First-principles data

Compound	Space group	Theory	Net moment [μB/atom]
LiZn2Al	Pmmn	DFT-r2SCAN	0.00
beta-HgCu2I4	-	r²SCAN+rVV10	0.00
ordered Hf0.5Zr0.5S	P-6m2, No. 187	DFT-r2SCAN	0.00
ZrThSe6	Pm, No. 6	HSE06+D3	0.00